First-principles data

Q: What does r2SCAN give for CuRuGd (space group Imma, No. 74)?
A: The plasma frequency is 4.12 eV, the rms Fermi velocity is 4.17 ×10⁵ m/s, the resistivity times mean free path is 12.7 ×10⁻¹⁶ Ω m², the lowest plasma frequency is 3.34 eV, the highest plasma frequency is 5.25 eV and the resistivity times mean free path along best axis is 7.96 ×10⁻¹⁶ Ω m².